RPBE gives the (0001) twin boundary in WC-type TaN (tension ⊥ GB, T = 0 K, fixed lateral cell, 16-site bicrystal, min. width 2.9 Å, GB–GB distance 11 Å, E_cut 520 eV, ε vs. clean bicrystal length, tension > 0) a σnn(ε = 16.5%) of 74.3 GPa, a σnn(ε = 17.25%) of 73.7 GPa and a σnn(ε = 18%) of 72.9 GPa.

ωB97M-V//r²SCAN+rVV10 gives MoCl5 adsorbed at the fluorinated (10-10) face of wurtzite ZnO, 11.9 F per square nanometre (undissociated, 0.75 molecules/nm²) (remark: not checked against measurements; partly dissociated, with a bond stretched by over 18%; the surface is metastable, as it has a lower form; at best metastable, as a reacted form is lower in r2SCAN+rVV10; a bond of the surface opens) an E_ads (negative for stable adsorption) of -2.53 eV.

r2SCAN meta-GGA predicts that an In atom (bonded to 5 O at 2.11 to 2.21 Å) in a-InGaZnO (In:Ga:Zn = 10:1:1) (sample 7, generated by quenching, no defect introduced) (remark: such values missed their lab check, which had only other elements; a learned potential made the glass) has a quadrupole coupling constant C_Q of ¹¹⁵In of 189 MHz and a quadrupole asymmetry parameter η of 0.47.

r2SCAN meta-GGA predicts that a nearest-neighbor Sb_Si–S_Si pair in silicon-I (M_tot = 0 μ_B at q = +1, M_tot = 1 μ_B at q = 0) (remark: it has rearranged away from the named sites; depends on the cell's size; this method missed its lab check) has a (+1/0) thermodynamic transition level above the valence band edge of 0.72 eV and a (+1/0) thermodynamic transition level below the conduction band edge of 0.06 eV.

PBEsol on r²SCAN+rVV10 geometries predicts that Hf-substituted Ruddlesden-Popper Sr4Ti3O10 (2 Hf on Ti sites per 2 f.u.) (minimum-energy arrangement found, unstressed, space group P21/c, Ruddlesden-Popper parent axes a ≤ b) (remark: not checked against measurements; the Ruddlesden-Popper cell can't hold tilts that may lower it; its symmetry isn't settled) has a site-averaged aa component of the Sr Born effective charge tensor of 2.43 e, a mean Sr BEC along b of 2.43 e, a mean cc component of the Born effective charge tensor of Sr of 2.69 e, a site-averaged aa component of the Ti Born effective charge tensor of 6.96 e, a mean Ti BEC along b of 6.96 e and a mean cc component of the Born effective charge tensor of Ti of 5.73 e.

PBEsol ΔSCF on r²SCAN geometries gives the point defect Ir_Zr in monoclinic zirconia (space group P21/c, No. 14) (charge -3, atom: Ir with 4 O at 2.00 to 2.08 Å and 2 Zr at 2.68 to 2.78 Å, part of the defect) (remark: such values missed their lab check, which had only other elements; the frozen core may make Ir's shifts too large) an Ir 4f core-level binding energy shift relative to substitutional Ir on the Zr site in charge state -1 of -1.76 eV.

rev-vdW-DF2 on r²SCAN+rVV10 geometries predicts that the reaction Ge-Se + H2 → Ge-H + H-Se of one molecule with one Ge-Se bond in amorphous GeSe (at one 2.4 Å bond picked as typical, with the attacked Ge bonded to 2 Se and 2 Ge, and the leaving Se to 2 Ge at an angle of 96° to the bond) (remark: the same calculation in r2SCAN+rVV10 missed its lab check on reaction energies; a learned potential made the glass) has a reaction energy ΔE referenced to the isolated molecule and the bare glass, negative if favorable of 1.16 eV.

rev-vdW-DF2 gives the band of the symmetric Pt-C stretch of CH3 bonded to Pt (one mode per cell) at the reacting site after the step Pt(MeCp)Me3 → C9H15Pt* + H* (Pt(MeCp)Me3 dissociates at a C-H bond of the ring's methyl) on clean Ir(111) surface (supercell cross-section 1.0 nm²) (remark: not checked against measurements; the product may have lower forms) an IR intensity per cell with the field normal to the surface of 5.9 km/mol.

spin-polarized r²SCAN+rVV10 on geometries relaxed without spin predicts that (001)-oriented polar orthorhombic Hf0.5Zr0.5O2 (space group Pca2_1) between short-circuited oxygen-terminated IrO2(100) electrodes (8 cation planes thick, ordered alloy, rutile IrO2 strained to fit the film, abrupt single-domain model, polarization counted from cubic fluorite, with 1 O added for each outermost cation at its top interface, polarized toward the top interface) (remark: not checked against measurements; the reference film became distorted at an interface; includes any change in the interface's reconstruction) has a ΔE vs. stoichiometric interface (ref. O2, 0 K, no correction) of -0.20 eV per O added.

r²SCAN-D4//ωB97X-D3(BJ) predicts that the gas-phase oxidative addition Rh(MeCp) + SiHCl3 → RhH(SiCl3)(MeCp) (remark: the same calculation in ωB97M-V missed its lab check on transition metals' reaction enthalpies; an atom bridges the metal and another atom in the product) has an enthalpy of reaction at 298 K of -259.1 kJ mol⁻¹.

r²SCAN+rVV10 gives a single Pd adatom on clean GaAs(110) (without surface reaction) (remark: this method missed its lab check) a −E_ads, relative to the free atom (positive for stable adsorption) of 3.93 eV.

r2SCAN meta-GGA predicts that an O atom (bonded to 2 In and 2 Zn; 2.97 Å from the defect) at an O vacancy holding one H (charge -1; as H on metal; the missing O was bonded to 4 Zn; nearest metals Zn at 1.8 Å, Zn at 1.9 Å, Zn at 2.1 Å, Zn at 2.1 Å and Ga at 3.5 Å) in amorphous In-Ga-Zn oxide (In:Ga:Zn = 5:1:6) (remark: such values missed their lab check; a learned potential made the glass; it may ionize in a larger cell; metals trap two of the electrons, and in HSE06 such forms are almost never as stable as charge +1) has an oxygen-17 quadrupolar coupling C_Q of -1.61 MHz and a quadrupole asymmetry parameter η of 0.64.

r2SCAN meta-GGA predicts that the point defect Re_Ti in rutile titanium dioxide (charge state +3) (remark: such values missed their lab check, which had only other elements) has a Ti 2p core-electron binding energy shift ΔCEBE referenced to defect-free bulk (initial-state model, mean of 2 atoms at a distance of 3.1 Å from the defect centre) of 0.04 eV and an initial-state Ti 2p core-level binding energy shift relative to the pristine crystal for an atom 3.7 Å from the defect center of -0.11 eV.

HSE06 on r²SCAN geometries predicts that an O atom (bonded to 1 In and 2 Ga; to 2 In and 2 Ga without the defect; 3.60 Å from the defect) at an O vacancy holding one H (charge +1; as H on metal; the missing O was bonded to 2 In and 2 Zn; nearest metals Zn at 1.7 Å, Zn at 1.8 Å, In at 2.5 Å, In at 2.7 Å and Zn at 3.6 Å) in a-InGaZnO (In:Ga:Zn = 3:1:1) (remark: such values missed their lab check; a learned potential made the glass) has an oxygen-17 quadrupolar coupling C_Q of 5.17 MHz.

optB86b-vdW predicts that a parallel bilayer of WS2 sliding from AbA BcB to AbA CaC stacking (under a vertical pressure of 0.5 GPa, sites lettered from the bottom, anions in capitals) (remark: not checked against measurements; this method probably binds layers somewhat too strongly) has an E_barrier for interlayer sliding of 17.53 meV per unit cell and an areal sliding energy barrier of 2.016 meV Å⁻².

HSE06 hybrid DFT gives a Si vacancy–H complex near the Si3N4/Si(001) interface (3.8 Å deep in Si, measured from interface 1) (remark: one site in one model; a broken-symmetry spin state; this method missed its lab check) a 0/-1 CTL with respect to the VBM of Si of 0.84 eV and a -1/-2 CTL with respect to the VBM of Si of 1.09 eV.

optB88-vdW//rev-vdW-DF2 predicts that adsorbed HCOO on chd-precovered (1.9 nm⁻²) Ru(0001) (1.59 nm² cell, chd: 1,3-cyclohexadiene) (remark: the same calculation in rev-vdW-DF2 missed its lab check on clean surfaces) has an E_form (ref. H2O(g), CH4(g), H2(g)) of 0.44 eV.

r2SCAN meta-GGA gives Ni at the coincidence interface of Cu(111) with C-terminated 3C-SiC(-1-1-1) (substituting on the most compressed Cu site, one solute atom per 0.72 nm², matched at 13:9 surface cells, rotated by 13.9°, SiC strained by -1.4% and -1.4%) (remark: not checked against measurements; an idealized interface, with no sites tried inside the SiC) a segregation energy relative to a substitutional site in bulk Cu (negative = favorable segregation) of -0.01 eV.

r²SCAN ΔSCF on HSE06 geometries predicts that an O atom (bonded to 2 Si at 1.63 to 1.65 Å with an angle of 124°; 2.6 Å from the defect's centre; 5.9 Å into the amorphous SiO2 from the interface) at an O vacancy (charge 0; 3.4 Å into the amorphous SiO2 from the interface) in a stack of SiO2/Si(110) stack (remark: atoms' shifts narrowly missed their lab check; one small model of the interface) has an O 1s BE shift (reference: mean peak position inside the amorphous SiO2, defect absent) of -0.28 eV.

r²SCAN+rVV10 gives the reaction SbCl3(g) → SbCl2* + Cl* (dissociative adsorption) at two bonded surface atoms (bare Ge and bare Ge) on hydrogen-passivated germanium (110) surface outside the reaction site (periodic surface cell, 1.36 nm²) (remark: not checked against measurements) an adsorption energy before reaction (negative if bound) of -0.57 eV and an E(product) − E(separated reactants) of -2.04 eV.

r²SCAN+rVV10 with HSE06 band edges predicts that Si on Mg's site in Mg3CdTe4 (space group P-43m) (an ordered alloy) (remark: such peaks were too low in GaN) has an emission maximum assuming radiative hole capture by a center of charge 0 of 1.20 eV.

ωB97X-D3(BJ) predicts that the gas-phase ligand exchange Ta((CH3)3CN)(N(CH3)2)3 + BCl3 → Ta((CH3)3CN)(N(CH3)2)2Cl + BCl2N(CH3)2 has a S(TS) − ΣS(isolated starting reactants) at 298 K and 1 bar for step 2 of 2 on the singlet path of -206.7 J/(mol K) and a zero-point part of the activation enthalpy with respect to the separated reactants in step 2 of the 2-step singlet mechanism of 12.6 kJ mol⁻¹.

RPBE predicts that Co substituting for Si at the Σ11 (113)[1-10] symmetric tilt grain boundary in fluorite NiSi2 (one solute atom per 0.72 nm²) (remark: not checked against measurements; the cut leaves faces that lie above the crystal's plain ones) has an effect of solute on work of separation, per solute atom, Rice-Wang (positive = cohesion-enhancing, negative = embrittling), without solute rearrangement to other surface sites of 1.34 eV.

GGA-PBEsol gives the band of the antisymmetric Si-C stretch of CH3 bonded to Si (mixed with the rock of CH3 bonded to Si; 2 modes per cell) at the reacting site after the step SiMe3(NMe2) → SiMe3* + NMe2* on HfO2(-111) (monoclinic, clean surface) (supercell cross-section 1.3 nm²) (remark: such values missed their lab check in r2SCAN+rVV10; the product may have lower forms) a harmonic vibrational frequency (intensity-weighted average) of 658 1/cm.

RPBE on r²SCAN geometries predicts that the point defect Mo_Si in Ni2Si (dinickel silicide) (space group Pnma, No. 62) (chemical potentials bounded by the elemental phases or spontaneous vacancy formation, competing compounds not considered) (remark: not checked against measurements) has a Mo impurity formation energy in the Ni-rich limit, referenced to bulk Mo of 1.15 eV and a Mo impurity formation energy in the Si-rich limit, referenced to bulk Mo of 2.69 eV.

B3LYP-D4/C-PCM gives the second reaction intermediate of aqueous-phase cleavage of Zr(OH)F2-OZr(OH)3, a ZrO2 cluster model, at the Zr-O bond by the F⁻ anion (3 further explicit waters, etchant at 1 mol/L, a path on which the metal first binds the new group; at this point: with the bond whole and a new group other than water on the metal) a Zr(central)–O(leaving) bond length of 2.186 angstrom.

LAK on r²SCAN geometries predicts that InN (P63mc) at a doping level of 2.0×10²¹ cm⁻³ (6.25% substitution of N by Te) (periodic dopants in the neutral charge state, lattice vectors of the r2SCAN-relaxed undoped host, spin-orbit effects omitted) (remark: the same calculation in HSE06 missed its lab check) has a calculated band-gap change ΔEg for jellium electron doping of the pure host to the same carrier concentration of -0.041 eV, an absorption-edge blueshift for the pristine host with as many added electrons and a uniform compensating background of 2.250 eV, a m*_opt (undoped host + jellium, same electron concentration) of 0.556 mₑ and an unscreened ωp of the jellium-compensated pristine host at equal electron concentration of 2.23 eV.

PBEsol with spin-orbit coupling gives an α-In2Se3-type monolayer of Al2Te3 (relaxed from a polar start, fourfold metal below and sixfold above) (remark: not checked against measurements) an E_VBM(Γ) − E_vac (top side) of -5.472 eV and a conduction band minimum (CBM) relative to the top-side vacuum level, at 0.91 of the way from Γ to M of -4.706 eV.

optB88-vdW//rev-vdW-DF2 predicts that MoH2(ads) → MoH(ads) + H(ads) on tetragonal MoSi2(110) (Mo/Si termination) (remark: the same calculation in rev-vdW-DF2 missed its lab check) has an activation energy from the adsorbed reactant of 0.95 eV.

r²SCAN+rVV10 gives Zr(NMe2)4 adsorbed on 4H-SiC(0001), with one H on each top Si atom (coverage 1.02 per nm², intact) a surface distortion energy of 0.00 eV, a ΔE_def of the adsorbate of 0.07 eV, an adsorbate-surface interaction energy E_int at the adsorbed geometry of -0.62 eV and a change in nonlocal dispersion energy on adsorption of -0.58 eV.

optB88-vdW//rev-vdW-DF2 gives the decomposition of HCHO* to HCO* + H* on the (110) surface of molybdenum precovered with ethylbenzene at 1.7 molecules per square nanometer (1.75 nm² cell, PhEt: ethylbenzene) (remark: the same calculation in rev-vdW-DF2 missed its lab check on clean surfaces' barriers; the search may have missed a lower arrangement of the layer; the clean surface's cell may differ in width) a ΔEa,app (covered − clean), with gas-phase reference states of -0.01 eV.

HISS gives an O vacancy near the interface of amorphous Al2O3 on monolayer WSe2 (1.7 Å into the amorphous Al2O3 from interface 1, at a site bonded to 3 Al, Fermi level at the VBM of monolayer WSe2, against O2 molecules) (remark: one site in one model; not checked against measurements) an E_f (q = +1) of 5.64 eV and an E_f (q = 0) of 5.58 eV.